{"formula": "monoclinic HfO2", "sg": "P21/c", "case": "interstitial Co, net spin 2 μB at charge +3 and 1 μB at charge +2", "xc": "r2SCAN", "remark": "this method missed its lab check", "transition level above valence band (+3/+2) [eV]": 0.56, "transition level below conduction band (+3/+2) [eV]": 4.02}
{"formula": "diamond cubic Si", "sg": "Fd-3m", "case": "(Fe_i + H_i) complex, net magnetization 2 μB (q = +1), 3 μB (q = 0), metastable geometry for q = +1", "xc": "r2SCAN", "remark": "the spin is unsure; this method missed its lab check", "transition level above valence band (+1/0) [eV]": 0.06, "transition level below conduction band (+1/0) [eV]": 0.72}
{"formula": "a vacancy of S beside a vacancy of S in the same plane in free-standing monolayer 2H-MoS2", "xc": "r2SCAN+rVV10 + spin-orbit coupling", "remark": "such values missed their lab check", "transition level above valence band (0/-1) [eV]": 1.40, "transition level below conduction band (0/-1) [eV]": 0.33, "transition level relative to the vacuum level (0/-1) [eV]": -4.72, "transition level above valence band (-1/-2) [eV]": 2.31, "transition level below conduction band (-1/-2) [eV]": -0.58, "transition level relative to the vacuum level (-1/-2) [eV]": -3.81}
{"formula": "alpha-Si3N4", "case": "Bi_Si, 6c Wyckoff site, 4 N neighbors, mean distance 1.74 Å", "xc": "r2SCAN with HSE06 band edges", "remark": "spin-orbit coupling matters here, and is left out; an unsure finite-size correction; the host's gap may be too narrow; this method missed its lab check", "transition level above valence band (-1/-3) [eV]": 5.53, "transition level below conduction band (-1/-3) [eV]": 0.60}
{"formula": "substitutional Ta on the W site in freestanding 2H-WSe2 monolayer", "xc": "rev-vdW-DF2", "remark": "depends on the cell's size; a carrier spreads over the cell; such values missed their lab check", "transition level above valence band (0/-1) [eV]": 0.44, "transition level below conduction band (0/-1) [eV]": 1.16, "transition level relative to the vacuum level (0/-1) [eV]": -4.88}
{"formula": "4H-SiC", "sg": "P63mc", "case": "Co_i, lowest-energy configuration for each charge state", "xc": "DD-r2SCAN", "remark": "not checked against measurements", "transition level above valence band (+1/-1) [eV]": 2.15, "pressure coefficient of the transition level's height above the valence band (+1/-1) [meV/GPa]": -1, "pressure coefficient of the transition level's depth below the conduction band (+1/-1) [meV/GPa]": 4}
{"formula": "α-GaN", "case": "C_i", "xc": "HSE06", "remark": "a lower state may be missing; the host's gap may be too narrow; this method missed its lab check", "transition level above valence band (+4/+2) [eV]": 0.31, "transition level below conduction band (+4/+2) [eV]": 2.90, "transition level above valence band (+2/+1) [eV]": 1.59, "transition level below conduction band (+2/+1) [eV]": 1.62, "transition level above valence band (+1/0) [eV]": 2.36, "transition level below conduction band (+1/0) [eV]": 0.85}
{"formula": "tetragonal PbTiO3", "sg": "P4mm", "case": "P_i", "xc": "r2SCAN with HSE06 band edges", "remark": "a lower state may be missing; the host's gap is unsure", "transition level above valence band (+3/-1) [eV]": 2.33, "transition level below conduction band (+3/-1) [eV]": 0.73}
{"formula": "α-Al2O3", "sg": "R-3c", "case": "Cu on Al's site, in its lowest form at each charge", "xc": "HSE06", "remark": "not checked against measurements", "transition level above valence band (0/-1) [eV]": 2.59, "pressure coefficient of the transition level's height above the valence band (0/-1) [meV/GPa]": 19, "pressure coefficient of the transition level's depth below the conduction band (0/-1) [meV/GPa]": 33}
{"formula": "N on O's site in amorphous InGaZnO4 of low density (5.53 g/cm³)", "case": "at an O site originally bonded to Zn at 2.07 Å, In at 2.09 Å, In at 2.15 Å, Zn at 2.17 Å", "xc": "HSE06", "remark": "a learned potential made the glass; not checked against measurements, and a related check on crystals missed; one site in one model", "transition level above valence band (+1/-1) [eV]": 1.54}
{"formula": "zinc blende GeSi", "sg": "F-43m", "case": "Na_Ge", "xc": "HSE06", "remark": "not converged with the cell's size", "transition level above valence band (-1/-2) [eV]": 0.73, "transition level below conduction band (-1/-2) [eV]": 0.37}
{"formula": "monoclinic ZrO2", "sg": "P21/c", "case": "Ga on Zr's site", "xc": "DD-RSH-CAM", "remark": "this method missed its lab check", "transition level above valence band (+1/-1) [eV]": 1.95, "transition level below conduction band (+1/-1) [eV]": 4.33}
{"formula": "β-Ga2O3", "case": "Si_O, 4i Wyckoff site, 3 Ga neighbours, mean distance 1.87 Å", "xc": "DD-RSH-CAM", "remark": "the host's gap may be too wide", "transition level above valence band (+4/+2) [eV]": 4.30, "transition level below conduction band (+4/+2) [eV]": 1.44, "transition level above valence band (+2/0) [eV]": 4.47, "transition level below conduction band (+2/0) [eV]": 1.27}
{"formula": "wurtzite InN", "sg": "P63mc", "case": "As_N", "xc": "DD-RSH-CAM", "remark": "an unsure finite-size correction; not converged with the cell's size; this method missed its lab check", "transition level above valence band (+1/0) [eV]": 0.38, "transition level below conduction band (+1/0) [eV]": 0.30}
{"formula": "densified a-SiO2 with one extra Cu atom", "case": "lowest-energy site per supercell, averaged over supercells", "xc": "r2SCAN+rVV10 on r2SCAN geometries", "remark": "not checked against measurements; the glass is a bond-switching model", "transition level above valence band (+2/+1) [eV]": 0.57, "transition level above valence band (+1/-1) [eV]": 4.16}
{"formula": "2H-MoSe2", "sg": "P63/mmc", "case": "C_Se", "xc": "r2SCAN+rVV10 with HSE06 band edges", "transition level above valence band (0/-1) [eV]": 0.82, "transition level below conduction band (0/-1) [eV]": 0.57}